At the PBEsol on HSE06 geometries level, the Al-N pair (Al_Hf–N_O) in ordered Hf0.5Zr0.5O2 (Pc) (polar orthorhombic phase, Hf and Zr in alternate (001) planes, charge +1, spin 1/2, on the O site with 2 Hf and 1 Zr at a mean 2.11 Å, about C1 symmetry, nucleus: Zr with 7 O at 2.04 to 2.30 Å, 3.08 Å from the atom with the most spin) shows a ⁹¹Zr quadrupole coupling constant CQ of -41.9 MHz and a local spin population from Voronoi analysis of 0.012 electrons.

At the HSE06 level, a Mo-for-Zr substitution in monoclinic zirconium dioxide (P21/c) (charge 0, spin 1, about C1 symmetry, nucleus: Zr with 7 O at 2.06 to 2.26 Å, 3.45 Å from the atom with the most spin) (remark: not checked against measurements) shows a ⁹¹Zr quadrupole coupling constant CQ of -22.0 MHz and a quadrupole asymmetry parameter of 0.25.